We ran r²SCAN+rVV10 on a free-standing (-101) film of 8 cation layers cut from monoclinic (P21/c) ZrO2 (in-plane lattice relaxed, with areas as cut, bare) (remark: not checked against measurements) and found that its lower principal in-plane strain from the bulk's lattice (positive if tensile) is -1.32 %, its higher principal in-plane strain from the bulk's lattice (positive if tensile) is 1.86 % and its energy gained by relaxing the in-plane lattice is 12.1 meV per cation.
When a free-standing (001) film of 6 cation layers cut from antipolar orthorhombic (Pbca) Hf0.5Zr0.5O2 (indexed on a 10.0 × 5.2 × 5.1 Å cell, Hf and Zr in alternate planes, in-plane lattice relaxed, with areas as cut, bare) is calculated with r²SCAN+rVV10 (remark: not checked against measurements), the lower principal in-plane strain from the bulk's lattice (positive if tensile) is -0.50 %, the higher principal in-plane strain from the bulk's lattice (positive if tensile) is -0.17 % and the energy gained by relaxing the in-plane lattice is 1.0 meV per cation.
We ran r²SCAN+rVV10 on a free-standing (001) slab of polar orthorhombic (Pca21) HfO2 with 2 cation layers (c is the polar axis, no adsorbates, in-plane lattice allowed to relax, areas and surface polarity labels refer to the as-cut slab) (remark: not checked against measurements; the film left that phase as it relaxed, and what it became depends on the search) and found that its lower principal in-plane strain from the bulk's lattice (positive if tensile) is -10.46 %, its higher principal in-plane strain from the bulk's lattice (positive if tensile) is 8.26 % and its energy gained by relaxing the in-plane lattice is 511.7 meV per cation.